Calculated properties

According to HSE06 hybrid DFT, an In substitutional on Mg in Sr₃Mg₂Cu₂As₄ (P3̄m1, No. 164) (sublattice concentration 1/8) has a computed largest energy gap near the Fermi level of 0.580 eV and a computed occupied-unoccupied gap of 0.000 eV.
According to DFT (PBEsol), a Ti substitutional on Zr in ZrAuZn₄ (P6/mmm, No. 191) (sublattice concentration 1/6) has a density of states within about 0.4 eV of the Fermi energy of 0.404 states/eV per atom.
At the HSE06 hybrid DFT level, the Ru₂Rh₃Pt₄ (100) surface (C2/m, No. 12) (5.5 Å slab) shows a computed bandgap of 0.00 eV.
At the DFT (PBEsol) level, the Fe₂Ir (110) surface (C2/m, No. 12) (10.5 Å slab) shows a magnetization M of 1.66 μB per atom.
According to HSE06 hybrid DFT, the Ge₄S₂SeTe (112̄0) surface (R3m, No. 160) (5.9 Å slab) has an electron affinity (EA) of 4.04 eV.
At the DFT (PBEsol) level, a neutral Cu-site vacancy (site 1 of 3) in Cu₂InAlO₄ (C2/m, No. 12) (calculated in a cell of 32 atoms) shows a computed largest energy gap near the Fermi level of 1.198 eV and a computed occupied-unoccupied gap of 0.000 eV.
According to r2SCAN meta-GGA, the Pb₂SnSSe₂ (010) surface (Imm2, No. 44) (12.0 Å slab) has a specific surface energy of 0.14 J/m².
At the PET-MAD-S 1.6 (machine-learned potential) level, an Au substitutional on Hg (site 2 of 2) in BeHg₃Te₄ (Amm2, No. 38) (sublattice concentration 1/12) shows an energy of substitution of 0.51 eV.
At the HSE06 hybrid DFT level, a (101̄0)-oriented slab of Cs₂LaAgI₆ (around 7 Å in thickness) shows an electron affinity (EA) of 2.20 eV.
At the PET-OMat-S (machine-learned potential) level, CoPt₃Al₄ (Im3̄m, No. 229) shows a V/N of 14.1 Å³ per atom.
At the r2SCAN meta-GGA level, Sn2Ge5C (Pm) shows a unit cell dimension a of 6.917 Å, a lattice parameter b of 3.977 Å and a c lattice constant of 6.983 Å.
At the r2SCAN meta-GGA level, a (100)-oriented slab of LaAuGaAl₂ (t_film ≈ 9 Å, surface ∥ parent {100}_tet) shows a density of states within about 0.2 eV of the Fermi energy of 0.540 states/eV per atom.
According to r2SCAN meta-GGA, Sc₂V₂AsP₃O₁₆ (Cm, No. 8) has a crystal density of 3.715 g/cm3, an average distance from each atom to its closest neighbor of 1.640 Å, a unit cell dimension a of 15.13 Å, a lattice parameter b of 5.337 Å, a c lattice constant of 7.951 Å and an angle β between the conventional lattice vectors a and c of 121.0 degrees.
According to r2SCAN+D3(BJ)-ATM, Ca₄Ag₄BiSb₃ (Pm, No. 6) has a formation energy of -0.77 eV/atom.
According to DFT (PBEsol), the Sr₂CuGe₂ (001) surface (C2/m, No. 12) (9.9 Å slab) has a density of states within about 0.2 eV of the Fermi energy of 0.852 states/eV per atom.
At the MACE-MPA-0+D3(BJ) (machine-learned potential) level, Bi₂S₂Te (R3̄m, No. 166) shows a Hill shear modulus of 12.44 GPa, a Young's modulus E in the Hill approximation of 31.31 GPa, a c11 of 63.02 GPa, a c12 of 23.61 GPa, a c13 of 16.54 GPa and a c33 of 15.03 GPa.
According to MACE-MPA-0 (machine-learned potential), a Cd substitutional on Zn in ZnSnSb₂ (I4̄2d, No. 122) (sublattice concentration 1/8) has an energy of substitution of 0.17 eV.
According to HSE12s, a neutral Al interstitial in Zr3AlO (Cmcm) (30-atom cell) has a density of states within about 0.4 eV of the Fermi energy of 0.477 states/eV per atom.
According to r2SCAN meta-GGA, Sr₃AsSb (Pmmn, No. 59) has a reciprocal of the direction-averaged inverse hole effective mass of 0.927 m_e.
According to HSE06 hybrid DFT, La₄CoTe₂ (I4/mmm, No. 139) has a density of states within about 0.2 eV of the Fermi energy of 0.567 states/eV per atom.
According to r2SCAN meta-GGA, a Ti substitutional on In in In₆GaN₇ (R3̄, No. 148) (sublattice concentration 1/12) has a unit cell dimension a of 8.639 Å, a c lattice constant of 7.983 Å, a doped-site bond distance d_avg, averaged over the 6 nearest neighbours of 2.205 Å and an atomic volume change ΔΩ/Ω0 of 0.432 %.
At the MACE-MPA-0 (machine-learned potential) level, Ba2SrLu4O9 (R3) shows a Debye temperature (elastic) of 354.1 K.
According to r2SCAN meta-GGA, the Ti₅In (010) surface (Amm2, No. 38) (7.3 Å slab) has a specific surface energy of 1.82 J/m².
According to PET-OMat-S (machine-learned potential), La₆Co₂Ni (P3̄1m, No. 162) has a V/N of 31.4 Å³ per atom.
At the DFT (PBEsol) level, Sc2GeO2 (I4/mmm) shows a density of states within about 0.4 eV of the Fermi energy of 0.266 states/eV per atom.
At the HSE06 hybrid DFT level, Al substituting for Ti in Ti2Ag (I4/mmm) (1 in 18) shows a density of states within about 0.4 eV of the Fermi energy of 0.417 states/eV per atom.
According to r2SCAN meta-GGA, In₄AlGaP₄Sb₂ (Cm, No. 8) has a V/N of 26.6 Å³ per atom.
At the r2SCAN meta-GGA level, CdZn4S4Se (I-4m2) shows a formation energy of -0.92 eV/atom.
According to r2SCAN meta-GGA, a Sb substitutional on Sn (next to 3 Ge and 1 Si) in SnGe₄Si (Pm, No. 6) (sublattice concentration 1/4) has a unit cell dimension a of 7.123 Å, a lattice parameter b of 4.096 Å, a c lattice constant of 10.03 Å, a doped-site bond distance d_avg, averaged over the 4 nearest neighbours of 2.646 Å and an atomic volume change ΔΩ/Ω0 of 0.726 %.
According to HSE06 hybrid DFT, a (101̄1)-oriented slab of VB₂ (ca. 8 Å thick, outermost vanadium exchanged for titanium) has a workfunction of 4.35 eV.
At the r2SCAN meta-GGA level, YCuOSe (P4/nmm) shows a CBM effective mass of 0.28 m_e.
At the r2SCAN+SOC level, a neutral N-site vacancy (site 3 of 4) in Al₆N₄PSb (Cm, No. 8) (pure-element reservoirs, 24-atom supercell) (remark: doubtful: it includes the strain energy of another functional's geometry) shows a defect formation energy of 2.89 eV.